{"compound": "Mg2HgTe3", "space_group": "Cc", "system": "(101)-oriented surface", "method": "r²SCAN+rVV10", "surface energy [J m-2]": 0.40}
{"compound": "InSbSe", "space_group": "Pm", "method": "r²SCAN+rVV10", "mean atomic volume [Å^3/atom]": 33.5}
{"compound": "byströmite (MgSb2O6)", "method": "r2SCAN", "crystal density [g/cm³]": 5.99, "energy above the convex hull of competing phases [meV per atom]": -139, "cohesive energy E_c [eV atom⁻¹]": 4.60, "measured": "density = 5.7 g/cm³ (bystromite)"}
{"compound": "alpha-NaFeO2-type SrHfN2", "space_group": "R-3m", "system": "(10-14) surface, sites: 1", "method": "the study of adsorption in the RPA (on RPBE's orbitals and r²SCAN+rVV10's structures)", "ΔE_H* (RPA) [eV]": 0.01}